First-principles data

We ran DFT-r2SCAN on orthorhombic Ca2AgZn3 (space group Fmmm) and found that its silver 4d occupation number per atom is 9.9, its silver 4d band centre (filled states only, Fermi level at zero) is -5.10 eV, its zinc 3d occupation number per atom is 10 and its zinc 3d band centre (filled states only, Fermi level at zero) is -7.38 eV.